DFT results

When monoclinic CdMg3Te4 in Cm is calculated with GGA-PBEsol, the crystal density is 4.296 g cm⁻³, the average nearest-neighbor distance is 2.790 Å, the cell parameter a is 16.86 Å, the unit-cell edge length b is 4.572 Å, the unit cell dimension c is 7.900 Å and the angle β between the conventional lattice vectors a and c is 117.9 degrees.

When hexagonal TaWAl in P-6m2 is calculated with GGA-PBEsol, the crystal density is 13.10 g cm⁻³, the average nearest-neighbor distance is 2.674 Å, the cell parameter a is 4.607 Å, the unit cell dimension c is 2.702 Å and the average distance from the Ta site to its 11 nearest neighbors is 2.844 Å.

We ran GGA-PBEsol on trigonal NiSi2 in P-3m1 and found that its crystal density is 5.134 g cm⁻³, its average nearest-neighbor distance is 2.345 Å, its cell parameter a is 2.846 Å, its unit cell dimension c is 5.296 Å and its average distance from the Si site to its 3 nearest neighbors is 2.345 Å. Experimentally, NiSi2 (Fm-3m) has a density of 4.83 g/cm³.

When tetragonal Hg2STe in P4/mmm is calculated with GGA-PBE, the crystal density is 9.084 g cm⁻³, the average nearest-neighbor distance is 2.944 Å, the cell parameter a is 4.164 Å, the unit cell dimension c is 5.914 Å and the average distance from the Hg site to its 6 nearest neighbors is 2.948 Å.

We ran GGA-PBE on monoclinic HfNbSiGeO8 in Cm and found that its crystal density is 5.804 g cm⁻³, its average nearest-neighbor distance is 1.873 Å, its cell parameter a is 10.65 Å, its unit-cell edge length b is 3.827 Å, its unit cell dimension c is 7.519 Å and its angle β between the conventional lattice vectors a and c is 110.9 degrees.

When Nb6AlIn in Pm-3 is calculated with GGA-PBEsol, the crystal density is 8.269 g cm⁻³, the average nearest-neighbor distance is 2.608 Å, the cell parameter a is 5.198 Å and the average distance from the Al site to its 12 nearest neighbors is 2.886 Å.

When monoclinic Al4NPAs2 in Cm is calculated with GGA-PBE, the crystal density is 3.322 g cm⁻³, the average nearest-neighbor distance is 2.175 Å, the cell parameter a is 12.48 Å, the unit-cell edge length b is 3.780 Å, the unit cell dimension c is 6.535 Å and the angle β between the conventional lattice vectors a and c is 100.9 degrees.

When WCu in Cmme is calculated with LDA (remark: doubtful), the crystal density is 15.38 g cm⁻³.

When trigonal Sr2AsNbTe6 in P-3m1 is calculated with GGA-PBEsol, the crystal density is 6.015 g cm⁻³, the average nearest-neighbor distance is 2.976 Å, the cell parameter a is 7.419 Å, the unit cell dimension c is 6.422 Å and the average distance from the As site to its 6 nearest neighbors is 2.799 Å.

When rock-salt BaSe in Fm-3m ((001) plane strained biaxially by +1.6%) is calculated with GGA-PBE, the crystal density is 4.712 g cm⁻³, the average nearest-neighbor distance is 3.318 Å, the shortest center-to-vertex distance in the Se coordination polyhedron is 3.318 Å, the longest Se–neighbour distance in the first coordination sphere is 3.389 Å and the out-of-plane strain normal to (001) is -0.517 %. In experiments on unstrained BaSe (cubic, Fm-3m), the density is 5.02 g/cm³ (298 K).

We ran GGA-PBE on cubic K2ReBr6 in Fm-3m (remark: not the ground state) and found that its crystal density is 4.094 g cm⁻³, its average nearest-neighbor distance is 2.806 Å, its cell parameter a is 10.65 Å and its average distance from the Br site to its first coordination shell is 2.532 Å. When it is measured, the density is 4.4 g/cm³ (J1_1 type, X-ray density) and a = 10.44 Å (K2PtCl6 type).

When rhombohedral InGa2AlS6 in R3 is calculated with GGA-PBEsol, the crystal density is 4.214 g cm⁻³, the average nearest-neighbor distance is 2.403 Å, the cell parameter a is 6.216 Å, the unit cell dimension c is 16.73 Å and the average distance from the S site to its 4 nearest neighbors is 2.489 Å.